Calculated properties

| formula | case | theory | remark | result |
|---|---|---|---|---|
| wurtzite gallium nitride | Sc–Zn complex (Sc<sub>Ga</sub>–Zn<sub>Ga</sub>), charge 0, spin 1/2, about Cs symmetry, nucleus: N with 2 Ga at 1.91 Å, 1 Zn at 1.97 Å and 1 Sc at 2.06 Å, 3.25 Å from the atom with the most spin | hybrid DFT (HSE06) | - | isotropic hyperfine parameter A<sub>iso</sub> of ¹⁴N 3.43 MHz; ¹⁴N dipolar HFCC A<sub>dip</sub> (A∥ = A<sub>iso</sub> + 2A_dip) 4.69 MHz; e²Qq/h (¹⁴N) -1.28 MHz; EFG asymmetry parameter η 0.31; local spin population from Voronoi analysis 0.088 electrons; s contribution to the site's PAW-sphere spin magnetisation 0.002 electrons |
| w-aluminum nitride | Hf–S complex (Hf<sub>Al</sub>–S<sub>N</sub>), charge +1, spin 1/2, about Cs symmetry, nucleus: N with 4 Al at 1.96 to 1.98 Å and 1 Hf at 2.40 Å, 2.4 Å from the atom with the most spin | hybrid DFT (HSE06) | - | isotropic hyperfine parameter A<sub>iso</sub> of ¹⁴N -1.19 MHz; ¹⁴N dipolar HFCC A<sub>dip</sub> (A∥ = A<sub>iso</sub> + 2A_dip) 1.05 MHz; e²Qq/h (¹⁴N) 0.47 MHz; EFG asymmetry parameter η 0.73; local spin population from Voronoi analysis 0.030 electrons; net p-electron spin within the atom's projector augmented-wave sphere 0.004 electrons |
| cubic boron nitride | vacancy–H complex (V<sub>B</sub>–H<sub>i</sub>), charge +1, spin 3/2, about C3v symmetry, nucleus: N with 1 H at 1.03 Å and 3 B at 1.56 Å, 2.78 Å from the atom with the most spin | DD-PBE0 on HSE06 geometries | a state with opposed spins is lower; not HSE06's ground state | isotropic hyperfine parameter A<sub>iso</sub> of ¹⁴N 1.36 MHz; ¹⁴N dipolar HFCC A<sub>dip</sub> (A∥ = A<sub>iso</sub> + 2A_dip) 1.51 MHz; e²Qq/h (¹⁴N) 1.69 MHz; local spin population from Voronoi analysis 0.066 electrons |
| β-silicon nitride | Mg–Si complex (Mg<sub>Si</sub>–Si<sub>N</sub>), charge 0, spin 1/2, on the N site with 3 Si at a mean 1.73 Å, about Cs symmetry, nucleus: N with 3 Si at 1.72 to 1.77 Å, 4.57 Å from the atom with the most spin | r2SCAN on HSE06 geometries | in a test radical the isotropic part was over 25% off the all-electron value | isotropic hyperfine parameter A<sub>iso</sub> of ¹⁴N 42.1 MHz; ¹⁴N dipolar HFCC A<sub>dip</sub> (A∥ = A<sub>iso</sub> + 2A_dip) 4.34 MHz |